formula; symmetry; method; result
BaCdO2; P4/mmm; MACE-MPA-0 (machine-learned potential); "stiffness matrix element C44 36.47 GPa; VRH Poisson's ratio 0.302; polycrystalline longitudinal sound velocity 4.340 km/s; polycrystalline shear wave velocity 2.310 km/s; Debye temperature from elastic wave velocities 293.2 K"
Cu2LaO4; I41/a, tetragonal; SevenNet-l3i5 (machine-learned potential); "stiffness matrix element C44 40.53 GPa; VRH Poisson's ratio 0.366; polycrystalline longitudinal sound velocity 5.539 km/s; polycrystalline shear wave velocity 2.545 km/s; Debye temperature from elastic wave velocities 369.7 K"
Br2Cl4Cs2Te; I4/mmm, tetragonal; PET-MAD-S 1.6 (machine-learned potential); "stiffness matrix element C44 8.07 GPa; VRH Poisson's ratio 0.268; polycrystalline longitudinal sound velocity 2.323 km/s; polycrystalline shear wave velocity 1.308 km/s; Debye temperature from elastic wave velocities 133.5 K"
Co2WGe2; I4/mmm; PET-OMat-S (machine-learned potential); "stiffness matrix element C44 21.87 GPa; VRH Poisson's ratio 0.413"